DFT results

An O atom (of a hydroxyl; neighbours Ga at 2.09 Å (which has 5 O), Ga at 2.10 Å (5 O), Zn at 2.15 Å (4 O); H at 0.968 Å; 0.97 Å from the defect) at interstitial H (charge +1; as a hydroxyl; nearest metals Ga at 2.4 Å, Ga at 2.5 Å, Ga at 2.5 Å, Ga at 2.6 Å and Zn at 2.8 Å) in low-density amorphous InGaZnO4 (5.24 g/cm³) was studied in HSE06 on r2SCAN geometries (remark: such values missed their lab check; a learned potential made the glass), where its quadrupole coupling C_Q of ¹⁷O equals -6.01 MHz and its field-gradient asymmetry η equals 0.67.